Computed values

Compound & Symmetry & Case & Method & Result \\
\hline
niobium monohydride & I4/mmm, no. 139 & (001) in-plane biaxial strain of -1.5% & rSCAN & density of states within about 0.2 eV of the Fermi level 0.472 states/eV per atom; mean Fermi velocity 5.070 10⁵ m/s \\
Heusler Cu$_2$NiSn & - & - & DFT (PBE) & density of states within about 0.2 eV of the Fermi level 0.448 states/eV per atom; mean Fermi velocity 7.193 10⁵ m/s \\
barium nitride (Ba$_3$N) & P6$_3$/mcm, no. 193 & - & MS2 & density of states within about 0.2 eV of the Fermi level 0.750 states/eV per atom \\
Ta2TiC3 & Immm & -1.5% biaxial strain in the (010) plane, other dimensions held & DFT (PBE) & density of states within about 0.2 eV of the Fermi level 0.299 states/eV per atom; energy relative to the unstrained cell 12.62 meV/atom; mean in-plane stress, positive in tension -12.84 GPa \\